DFT results

Compound; Symmetry; Functional; Remark; Depth of the n-type pinning level below EC [eV]
CNAS (Al3Ca3NbO14Si2); -; r²SCAN with HSE06 band edges; only lower bounds; 0.74
MoNb2O8; P1, No. 1; r²SCAN with HSE06 band edges; -; 0.59